PBE+D3(BJ) gives a sheet of GaS (space group R-3m) (1 layer) a mean nearest-neighbor separation of 2.360 Å, a height difference Δz between the highest and lowest atoms of 4.656 Å and a lattice parameter a of 3.616 Å.
PBE+D3(BJ) gives a 2D form of CrMn2O6 (space group Cmce) (2 layers thick) a mean nearest-neighbor separation of 1.913 Å, a height difference Δz between the highest and lowest atoms of 6.563 Å and an average spacing between neighboring layers of 4.651 Å.
DFT-PBE gives a (010) slab of InSe (space group Pnnm) (film thickness 11.1 Å) a mean nearest-neighbor separation of 2.714 Å, a vertical distance between the film's topmost and bottommost nuclei of 8.145 Å and a closest atom–atom distance of 2.710 Å.
DFT (LDA) predicts that a (11-20) slab of Sn2CGe (space group R3m) (film thickness 3.9 Å) has a mean nearest-neighbor separation of 2.190 Å, a vertical distance between the film's topmost and bottommost nuclei of 3.217 Å and a closest atom–atom distance of 2.040 Å.
DFT-PBEsol gives a (001)-oriented film of NiCu6 (~8 Å thick ({311} of the parent cubic lattice), outermost Cu replaced by Ru) a mean nearest-neighbor separation of 2.497 Å, a height difference Δz between the highest and lowest atoms of 6.560 Å and a nearest-neighbor distance between a substituted site and the rest of the film of 2.500 Å.
DFT-PBEsol gives a (11-20) slab of SnCSi (space group P3m1) (film thickness 5.5 Å) a mean nearest-neighbor separation of 1.985 Å, a vertical distance between the film's topmost and bottommost nuclei of 4.593 Å and a closest atom–atom distance of 1.420 Å.
DFT-PBE predicts that a (10-10) slab of Al5GaAs6 (space group P31m) (film thickness 18.2 Å) has a mean nearest-neighbor separation of 2.462 Å, a vertical distance between the film's topmost and bottommost nuclei of 16.59 Å and a closest atom–atom distance of 2.417 Å.
DFT-PBEsol predicts that a (100) slab of InBi (space group P4/nmm) (film thickness 7.3 Å) has a mean nearest-neighbor separation of 3.209 Å, a vertical distance between the film's topmost and bottommost nuclei of 4.843 Å and a closest atom–atom distance of 3.156 Å.
DFT-PBEsol predicts that the (110) surface of zinc-blende GaSb (space group F-43m) (8.6 Å film) has a mean nearest-neighbor separation of 2.639 Å, a vertical distance between the film's topmost and bottommost nuclei of 7.082 Å and a closest atom–atom distance of 2.627 Å.
DFT-PBEsol predicts that the (010) surface of SnGeSb2Te5 (space group Cm) (6.1 Å film) has a mean nearest-neighbor separation of 2.776 Å, a vertical distance between the film's topmost and bottommost nuclei of 3.736 Å and a closest atom–atom distance of 2.679 Å.
DFT-r2SCAN gives a (0001) slab of rh-In2O3 (film thickness 7.4 Å) a mean nearest-neighbor separation of 2.067 Å, a vertical distance between the film's topmost and bottommost nuclei of 4.949 Å and a closest atom–atom distance of 1.990 Å.
DFT-PBEsol predicts that a (001) slab of bcc Fe (film thickness 12.5 Å) has a mean nearest-neighbor separation of 2.403 Å, a vertical distance between the film's topmost and bottommost nuclei of 11.13 Å and a closest atom–atom distance of 2.397 Å.
DFT-PBEsol predicts that a (11-20) slab of ordered In0.8Ga0.2P0.2As0.8 (space group R3m) (film thickness 8.4 Å) has a mean nearest-neighbor separation of 2.536 Å, a vertical distance between the film's topmost and bottommost nuclei of 7.116 Å and a closest atom–atom distance of 2.317 Å.
DFT-PBEsol predicts that a (0001) slab of Pb3Sn (space group P6_3/mmc) (film thickness 8.5 Å) has a mean nearest-neighbor separation of 3.358 Å, a vertical distance between the film's topmost and bottommost nuclei of 5.466 Å and a closest atom–atom distance of 3.321 Å.
DFT (LDA) gives a (100) slab of orthorhombic WP (film thickness 14.2 Å) a mean nearest-neighbor separation of 2.435 Å, a vertical distance between the film's topmost and bottommost nuclei of 13.05 Å and a closest atom–atom distance of 2.400 Å.
DFT-PBE gives a (110) slab of RuGe (space group Pm-3m) (film thickness 4.3 Å) a mean nearest-neighbor separation of 2.597 Å, a vertical distance between the film's topmost and bottommost nuclei of 2.226 Å and a closest atom–atom distance of 2.597 Å.
DFT-PBE predicts that a 2D form of ordered HfTaS2Te1.5Se0.5 has a mean nearest-neighbor separation of 2.593 Å, a height difference Δz between the highest and lowest atoms of 3.845 Å, a lattice parameter a of 7.214 Å, a b-axis lattice constant of 12.58 Å, an average bond length from Se to its 3 closest atoms of 2.632 Å and an average bond length from Te to its 3 closest atoms of 2.846 Å.
DFT-PBEsol predicts that the (11-20) surface of AlB4As5 (space group R3m) (5.3 Å film) has a mean nearest-neighbor separation of 2.085 Å, a vertical distance between the film's topmost and bottommost nuclei of 4.545 Å and a closest atom–atom distance of 2.026 Å.
DFT-r2SCAN predicts that a (100) slab of ordered TlAl0.5In0.5Se2 (space group I-42m) (film thickness 4.0 Å) has a mean nearest-neighbor separation of 2.676 Å, a vertical distance between the film's topmost and bottommost nuclei of 2.489 Å and a closest atom–atom distance of 2.430 Å.
DFT-PBE gives a (111) slab of face-centered cubic Pd (film thickness 15.9 Å) a mean nearest-neighbor separation of 2.783 Å, a vertical distance between the film's topmost and bottommost nuclei of 13.65 Å and a closest atom–atom distance of 2.781 Å.
PBE+D3(BJ) gives a sheet of SnSTe (space group P3m1) (2 layers) a mean nearest-neighbor separation of 2.736 Å, a height difference Δz between the highest and lowest atoms of 9.556 Å and an average spacing between neighboring layers of 6.391 Å.
DFT-PBE gives a (11-20)-oriented film of Bi (roughly 12 Å in thickness, outermost Bi sites occupied by Sb) a mean nearest-neighbor separation of 2.923 Å, a height difference Δz between the highest and lowest atoms of 8.608 Å and a nearest-neighbor distance between a substituted site and the rest of the film of 3.088 Å.
DFT-PBEsol predicts that a (110)-oriented film of ScAg (roughly 10 Å in thickness, outermost Sc sites occupied by Mg) has a mean nearest-neighbor separation of 2.854 Å, a height difference Δz between the highest and lowest atoms of 7.035 Å and a nearest-neighbor distance between a substituted site and the rest of the film of 2.905 Å.
DFT-PBEsol gives the (001) surface of Na3AsS4 (space group I-43m) (14.0 Å film) a mean nearest-neighbor separation of 2.434 Å, a vertical distance between the film's topmost and bottommost nuclei of 13.11 Å and a closest atom–atom distance of 2.176 Å.
DFT-PBEsol gives the (010) surface of orthorhombic PtSi (space group Pnma) (7.2 Å film) a mean nearest-neighbor separation of 2.372 Å, a vertical distance between the film's topmost and bottommost nuclei of 5.377 Å and a closest atom–atom distance of 2.344 Å.
DFT-PBEsol gives a (001) slab of AlTaO4 (space group C2/m) (film thickness 18.5 Å) a mean nearest-neighbor separation of 1.867 Å, a vertical distance between the film's topmost and bottommost nuclei of 16.93 Å and a closest atom–atom distance of 1.794 Å.
DFT-PBEsol predicts that the (010) surface of Bi2Sb2S3Te3 (space group Cm) (4.1 Å film) has a mean nearest-neighbor separation of 2.582 Å, a vertical distance between the film's topmost and bottommost nuclei of 4.614 Å and a closest atom–atom distance of 2.431 Å.
DFT-PBEsol gives a (100) slab of rutile CoF2 (film thickness 11.5 Å) a mean nearest-neighbor separation of 1.964 Å, a vertical distance between the film's topmost and bottommost nuclei of 11.25 Å and a closest atom–atom distance of 1.939 Å.
DFT-PBEsol predicts that a (111) slab of PdCd3 (space group Pm-3m) (film thickness 4.8 Å) has a mean nearest-neighbor separation of 2.835 Å, a vertical distance between the film's topmost and bottommost nuclei of 2.708 Å and a closest atom–atom distance of 2.835 Å.
DFT-PBE gives a (11-20) slab of GaBNP (space group R3m) (film thickness 8.0 Å) a mean nearest-neighbor separation of 1.726 Å, a vertical distance between the film's topmost and bottommost nuclei of 6.880 Å and a closest atom–atom distance of 1.418 Å.
DFT-PBEsol gives a (010) slab of InGa2PSb2 (space group Imm2) (film thickness 4.3 Å) a mean nearest-neighbor separation of 2.520 Å, a vertical distance between the film's topmost and bottommost nuclei of 4.440 Å and a closest atom–atom distance of 2.420 Å.
DFT-PBE predicts that a (001)-oriented film of SrLaI4 (roughly 9 Å in thickness, outermost I sites occupied by S) has a mean nearest-neighbor separation of 3.106 Å, a height difference Δz between the highest and lowest atoms of 7.893 Å and a nearest-neighbor distance between a substituted site and the rest of the film of 2.568 Å.